211 MAX phase chromium aluminium carbide
functional: r2SCAN meta-GGA
largest site-resolved magnetic moment: 1.32 μB
saturation magnetisation μ_0M_s: 0.00 T
absolute value of the spin polarization at E_F: 0.00 %
E(lowest non-FM order) − E(FM): -76 meV per magnetic atom

Fe1 Ge2 Mn3 in #72
functional: r2SCAN meta-GGA
largest site-resolved magnetic moment: 3.73 μB
saturation magnetisation μ_0M_s: 0.00 T
absolute value of the spin polarization at E_F: 0.00 %
E(lowest non-FM order) − E(FM): -19 meV per magnetic atom

Cs1 H3 Mn1 in #166
functional: r2SCAN meta-GGA
remark: the magnetic order is undecided
largest site-resolved magnetic moment: 3.67 μB
saturation magnetisation μ_0M_s: 0.00 T
E(lowest non-FM order) − E(FM): 0.0 meV per magnetic atom

P1 Pt5 Ti1 in #123
functional: r2SCAN meta-GGA
remark: the magnetic order is undecided
largest site-resolved magnetic moment: 0.26 μB
saturation magnetisation μ_0M_s: 0.03 T
absolute value of the spin polarization at E_F: 20 %
E(lowest non-FM order) − E(FM): -3 meV per magnetic atom

Fe1 Mn3 in #71
functional: r2SCAN+rVV10
largest site-resolved magnetic moment: 3.25 μB
saturation magnetisation μ_0M_s: 0.00 T
absolute value of the spin polarization at E_F: 0.00 %

Mg1 O5 V2 in #63
functional: HSE06 hybrid DFT
largest site-resolved magnetic moment: 0.69 μB
saturation magnetisation μ_0M_s: 0.00 T
E(lowest non-FM order) − E(FM): -7 meV per magnetic atom

Ca1 Fe3 O12 Si4 in #4
functional: r2SCAN+U
largest site-resolved magnetic moment: 3.50 μB
saturation magnetisation μ_0M_s: 0.00 T
E(lowest non-FM order) − E(FM): -1 meV per magnetic atom

F8 Mn3 Tl2 in #166
functional: r2SCAN+U
remark: the magnetic order is undecided
largest site-resolved magnetic moment: 4.26 μB
saturation magnetisation μ_0M_s: 0.75 T
E(lowest non-FM order) − E(FM): 0.0 meV per magnetic atom